| Crystal | Symmetry | System | Functional | Lattice constant a [Å] | Lattice constant c [Å] | Density [g/cm³] | Mean distance to the nearest neighbour [Å] | Shortest distance from In to its first shell of neighbours [Å] | Longest distance from In to its first shell of neighbours [Å] |
|---|---|---|---|---|---|---|---|---|---|
| InSbSeTe2 | R3m | -1.5% (0001) biaxial strain | PBE+D3(BJ) | 4.124 | 29.24 | 6.603 | 2.917 | 2.867 | 2.927 |